Computed values

formula & symmetry & case & method & result \\
\hline
ZnRb$_{2}$S$_{2}$ & Ibam & - & PET-OMAD-S (machine-learned potential) & formation energy -1.08 eV/atom \\
SrY2S3 & P-3m1 & started as P-3m1 (form 2) & DFT (r2SCAN) & density 4.371 g/cm³; mean distance to the nearest neighbour 2.809 Å; lattice constant a 4.004 Å; lattice constant c 9.893 Å; shortest distance from Y to another atom 2.752 Å \\